We ran r2SCAN+rVV10 on a TaRu(110)/TiTe2(0001) junction and found that its work of separation is 1.77 J/m², its shortest distance across is 2.60 Å and its contact potential is -0.29 eV.
When a CaGa2As2(10-14)/tetragonal BaTiO3(100) junction is calculated with r2SCAN+rVV10, the work of separation is 1.24 J/m², the shortest distance across is 2.14 Å and the interface dipole is -0.17 eV.
We ran r2SCAN+rVV10 on the interface between Cu(001) and HfSiO4(101) (remark: this method failed a lab check: a work of adhesion's change between two substrates) and found that its work of separation is 1.19 J/m², its work of adhesion (at most twice the metal's surface energy) is 1.19 J/m² and its contact angle is 114 degrees.
We ran r2SCAN+rVV10 on a Bi2O2Se(112)/AlInN2(110) [wurtzite (10-10)] junction and found that its work of separation is 1.95 J/m², its shortest distance across is 1.83 Å and its interface dipole is -0.48 eV.
When P4/mbm YB4(100) on P42/mbc PdSe(100) is calculated with r2SCAN+rVV10 (remark: this method failed a lab check: work of separation), the work of separation is 2.57 J/m².
We ran r2SCAN+rVV10 on F-43m GaN(100) on Fm-3m BaTe(100) and found that its work of separation is 1.41 J/m², its shortest distance across is 2.50 Å and its interface dipole is -0.02 eV.
We ran r2SCAN+rVV10 on C2/m Ta2Te3(20-1) on P63/mmc Hf(10-10) and found that its work of separation is 1.75 J/m², its shortest distance across is 2.79 Å and its contact potential is 0.89 eV.
We ran r2SCAN+rVV10 on a WTe2(001)/1T'-MoTe2(001) junction and found that its work of separation is 0.34 J/m², its shortest distance across is 4.04 Å and its contact potential is -0.11 eV.
When a CuTe(001)/tetragonal GeO2(100) junction is calculated with r2SCAN+rVV10 (remark: this method failed a lab check: work of separation), the work of separation is 0.28 J/m².
We ran r2SCAN+rVV10 on a La2O2S(0001)/Y2SiO5(10-1) junction and found that its work of separation is 1.10 J/m², its shortest distance across is 2.07 Å and its interface dipole is -1.05 eV.
We ran r2SCAN+rVV10 on a CaSb2O6(10-11)/SnSe2(0001) junction and found that its work of separation is 0.34 J/m², its shortest distance across is 2.88 Å and its interface dipole is 0.60 eV.
When Imm2 SrSi6N8(010) on Cmc21 Si2N2O(110) is calculated with r2SCAN+rVV10, the work of separation is 2.92 J/m², the shortest distance across is 1.71 Å and the interface dipole is -0.43 eV.
When the interface between Au(001) and WO3(010) is calculated with r2SCAN+rVV10 (remark: this method failed a lab check: a work of adhesion's change between two substrates), the work of separation is 0.46 J/m², the work of adhesion (at most twice the metal's surface energy) is 0.46 J/m² and the contact angle is 132 degrees.
We ran r2SCAN+rVV10 on Pmn21 Cu3AsS4(110) on Pmn21 AgCu2PS4(110) and found that its work of separation is 0.79 J/m², its shortest distance across is 2.26 Å and its interface dipole is 0.10 eV.
When a VRh3(100)/Cd2GeAs4(001) junction is calculated with r2SCAN+rVV10 (remark: this method failed a lab check: work of separation), the work of separation is 2.59 J/m².
We ran r2SCAN+rVV10 on the interface between Rh(111) and AlF3(11−20) (remark: this method failed a lab check: a work of adhesion's change between two substrates) and found that its work of separation is 0.35 J/m², its work of adhesion (at most twice the metal's surface energy) is 0.35 J/m² and its contact angle is 150 degrees.